DFT results

- MgZn4S3Te2 in #44, +1% uniaxial strain along [100]: DFT (r2SCAN) (remark: without LO-TO splitting) highest phonon wavenumber at q = 0 (without LO–TO splitting) 353 cm⁻¹